DFT results

formula	space group	method	result	experiment
CuZn2(AsO4)2	P-1	r2SCAN+U	density 5.03 g/cm³; energy above competing phases -16 meV/atom	density = 5.23 g/cm³ (stranskiite, printed as specific gravity)
InNi₂P	No. 59	GGA-PBEsol	density 7.71 g/cm³; energy above competing phases -24 meV/atom; states at Fermi level 0.41 per eV per atom	-
MoNbO₂F₆	No. 5	r2SCAN+U+rVV10	density 4.40 g/cm³; energy above competing phases 60 meV/atom	-
GaPt₂Ge₃	No. 115	r²SCAN	density 10.50 g/cm³; energy above competing phases 18 meV/atom; cohesive energy 4.69 eV/atom; states at Fermi level 0.25 per eV per atom	-
Si₁₁As₇	No. 10	r²SCAN	density 2.98 g/cm³; energy above competing phases 30 meV/atom; cohesive energy 4.04 eV/atom	-
AgAuSe	Cmme	r2SCAN+D4	density 9.49 g/cm³; energy above competing phases 76 meV/atom; states at Fermi level 0.05 per eV per atom	-
Zr₂Rh₂O₇	No. 227	r²SCAN	density 6.91 g/cm³; energy above competing phases 79 meV/atom; cohesive energy 6.20 eV/atom	-
Hg2ZnTe3	Cmc21	r²SCAN	density 7.14 g/cm³; energy above competing phases 10 meV/atom; cohesive energy 1.84 eV/atom	-
MgGe₂As₂Se₂	No. 166	r2SCAN+rVV10	density 4.74 g/cm³; energy above competing phases 45 meV/atom; cohesive energy 3.55 eV/atom	-
FeIn2SnO6	R3	r²SCAN	density 6.82 g/cm³; cohesive energy 4.67 eV/atom; states at Fermi level 0.235 per eV per atom	-
P₂O₅	No. 15	GGA-PBEsol	density 3.53 g/cm³; energy above competing phases 20 meV/atom	P2O5 (phase not stated): density = 2300 kg/m³ (298 K)
BaRh2Ir2Si4	C2/m	SCAN	density 8.95 g/cm³; states at Fermi level 0.35 per eV per atom	-
Al₇Sr₄Ge₁₆	No. 218	r²SCAN	density 4.52 g/cm³; energy above competing phases 73 meV/atom; cohesive energy 3.77 eV/atom; states at Fermi level 0.18 per eV per atom	-
Ru₂YSb	No. 225	r²SCAN	density 9.78 g/cm³; energy above competing phases 243 meV/atom; cohesive energy 5.27 eV/atom	-
MoLu₂O₆	No. 15	r²SCAN	density 8.21 g/cm³; energy above competing phases -31 meV/atom; cohesive energy 6.65 eV/atom	-
Al₅Au₃Lu₂	No. 36	r²SCAN	density 9.72 g/cm³; energy above competing phases 5 meV/atom; cohesive energy 4.37 eV/atom; states at Fermi level 0.25 per eV per atom	-
PdYGe₂	No. 63	r2SCAN+rVV10	density 7.38 g/cm³; cohesive energy 5.01 eV/atom; states at Fermi level 0.29 per eV per atom	-
V₂ZnCu₄O₈	No. 81	r2SCAN+U	density 4.99 g/cm³; energy above competing phases 64 meV/atom	-
Ge₃TeSe₂	No. 62	r2SCAN+rVV10	density 5.49 g/cm³; energy above competing phases 48 meV/atom; cohesive energy 3.48 eV/atom	-
RhSeBr	No. 160	vdW-DF-cx	density 6.58 g/cm³; energy above competing phases 0 meV/atom	-
MgHf2N3	P63/mmc	r²SCAN	density 10.20 g/cm³; energy above competing phases 167 meV/atom; cohesive energy 6.41 eV/atom; states at Fermi level 0.25 per eV per atom	-
A15 Ta3Ge	Pm-3n	r²SCAN	density 14.99 g/cm³; energy above competing phases 134 meV/atom; cohesive energy 7.13 eV/atom; states at Fermi level 1.21 per eV per atom	Ta3Ge (Fe3P type, I-4): density = 14.83 g/cm³ (X-ray density, X-ray powder diffraction)
Lu₃CaCO₃	No. 47	r²SCAN	density 9.56 g/cm³; energy above competing phases 5 meV/atom; cohesive energy 6.48 eV/atom; states at Fermi level 0.16 per eV per atom	-
TbBO3	C2/c	r²SCAN	density 6.57 g/cm³; energy above competing phases -83 meV/atom	-